Sr3Al3Si2NbO14 (P321)
functional: DFT-PBEsol
lowest optical phonon at the zone centre (negative if imaginary): 78.12 cm⁻¹
mean electronic relative permittivity: 3.347
long-wavelength refractive index (mean over directions): 1.829
birefringence (extraordinary less ordinary index): 0.051

FeNi$_{2}$S$_{4}$ (C2/m, #12)
functional: DFT-PBEsol
lowest optical phonon at the zone centre (negative if imaginary): 78.65 cm⁻¹

rock-salt InN (Fm-3m), -0.8% biaxial strain in the (001) plane
functional: SevenNet-l3i5 (machine-learned potential)
lowest optical phonon at the zone centre (negative if imaginary): 225.1 cm⁻¹

BaAlCuS$_{3}$ (Cmcm, #63)
functional: MACE-MPA-0 (machine-learned potential)
lowest optical phonon at the zone centre (negative if imaginary): -41.67 cm⁻¹

CaLaGa$_{4}$ (F$\bar{4}$3m, #216)
functional: MACE-MPA-0 (machine-learned potential)
lowest optical phonon at the zone centre (negative if imaginary): 75.70 cm⁻¹

ZnPtAg3 (Cm)
functional: PET-MAD-S 1.6 (machine-learned potential)
lowest optical phonon at the zone centre (negative if imaginary): 66.79 cm⁻¹

ordered TiAuAl$_{0.5}$Ga$_{0.5}$ (P$\bar{4}$m2, #115)
functional: DFT-PBEsol
lowest optical phonon at the zone centre (negative if imaginary): 97.18 cm⁻¹

PdAlCl$_{6}$ (P$\bar{1}$, #2)
functional: PET-OMAD-S (machine-learned potential)
lowest optical phonon at the zone centre (negative if imaginary): 83.25 cm⁻¹

Y$_{2}$AsPO$_{6}$ (R3m, #160)
functional: MACE-MPA-0+D3(BJ) (machine-learned potential)
lowest optical phonon at the zone centre (negative if imaginary): 49.05 cm⁻¹

Mn$_{2}$CoAl$_{3}$ (P4/mmm, #123)
functional: PET-OMat-S (machine-learned potential)
lowest optical phonon at the zone centre (negative if imaginary): 146.2 cm⁻¹

Mg$_{4}$IrPtIn$_{2}$ (P$\bar{6}$m2, #187)
functional: DFT-HSE06
lowest optical phonon at the zone centre (negative if imaginary): 54.58 cm⁻¹

BaPt3Cu2 (P6/mmm)
functional: PET-OMAD-S (machine-learned potential)
lowest optical phonon at the zone centre (negative if imaginary): 68.66 cm⁻¹

Sc$_{2}$TiIn (P4/mmm, #123)
functional: DFT-HSE06
lowest optical phonon at the zone centre (negative if imaginary): 127.4 cm⁻¹

C$_{17}$H$_{22}$B$_{10}$ (P$\bar{1}$, #2), pressurized to 1 GPa
functional: rVV10
lowest optical phonon at the zone centre (negative if imaginary): 51.52 cm⁻¹

C$_{2}$H$_{2}$N$_{2}$S (Pnma, #62), pressurized to 8 GPa
functional: MACE-MPA-0+D3(BJ) (machine-learned potential)
lowest optical phonon at the zone centre (negative if imaginary): 67.91 cm⁻¹

InNiSb (F$\bar{4}$3m, #216)
functional: SevenNet-0 (machine-learned potential)
lowest optical phonon at the zone centre (negative if imaginary): 107.3 cm⁻¹

Sc$_{2}$CuGe$_{3}$ (P$\bar{6}$m2, #187)
functional: DFT-HSE06
lowest optical phonon at the zone centre (negative if imaginary): 57.40 cm⁻¹

Ti$_{4}$MoIr$_{3}$ (I4/mmm, #139)
functional: DFT-HSE06
lowest optical phonon at the zone centre (negative if imaginary): 107.4 cm⁻¹

Fe$_{7}$Ni$_{2}$ (P$\bar{3}$m1, #164)
functional: MEAM (force field)
lowest optical phonon at the zone centre (negative if imaginary): 107.8 cm⁻¹

LaPd$_{2}$Al$_{2}$ (P4/nmm, #129), +1.5% biaxial strain parallel to (001)
functional: PET-OMAD-S (machine-learned potential)
lowest optical phonon at the zone centre (negative if imaginary): 52.35 cm⁻¹

HfC$_{12}$ (Fm$\bar{3}$m, #225)
functional: PET-OMAD-S (machine-learned potential)
lowest optical phonon at the zone centre (negative if imaginary): -864.2 cm⁻¹

FePd2Ni5 (I4/mmm)
functional: PET-OMat-S (machine-learned potential)
lowest optical phonon at the zone centre (negative if imaginary): 120.5 cm⁻¹

TiIrCu$_{4}$ (F$\bar{4}$3m, #216)
functional: PET-OMAD-S (machine-learned potential)
lowest optical phonon at the zone centre (negative if imaginary): 87.17 cm⁻¹

Ba$_{5}$AgZn$_{4}$ (P4/mmm, #123)
functional: DFT-PBEsol
lowest optical phonon at the zone centre (negative if imaginary): 29.11 cm⁻¹

W$_{2}$CoCuAl$_{4}$ (R$\bar{3}$m, #166)
functional: SevenNet-0 (machine-learned potential)
lowest optical phonon at the zone centre (negative if imaginary): -76.00 cm⁻¹

Cd$_{5}$ZnS$_{4}$Te$_{2}$ (P3m1, #156)
functional: PET-MAD-S 1.6+D3(BJ) (machine-learned potential)
lowest optical phonon at the zone centre (negative if imaginary): 18.93 cm⁻¹

La$_{2}$SnCl$_{2}$ (R$\bar{3}$m, #166)
functional: optPBE-vdW
lowest optical phonon at the zone centre (negative if imaginary): 70.20 cm⁻¹

W$_{2}$Ir$_{3}$Ru$_{3}$ (P$\bar{3}$m1, #164)
functional: DFT-HSE06
lowest optical phonon at the zone centre (negative if imaginary): 108.8 cm⁻¹

ordered Mg$_{0.5}$Zn$_{0.5}$SiO$_{3}$ (P3m1, #156)
functional: MACE-MPA-0 (machine-learned potential)
lowest optical phonon at the zone centre (negative if imaginary): 84.47 cm⁻¹

As$_{4}$Al$_{2}$NSb$_{5}$ (Pm, #6)
functional: MACE-MPA-0 (machine-learned potential)
remark: doubtful: it relaxed to a cell whose proportions differ from the given one's by over 8%
lowest optical phonon at the zone centre (negative if imaginary): -299.8 cm⁻¹

Pb$_{2}$LaTaO$_{6}$ (R$\bar{3}$, #148)
functional: SevenNet-l3i5 (machine-learned potential)
lowest optical phonon at the zone centre (negative if imaginary): 41.14 cm⁻¹

InAl6P6Sb (R3m)
functional: PET-OMAD-S (machine-learned potential)
lowest optical phonon at the zone centre (negative if imaginary): 37.37 cm⁻¹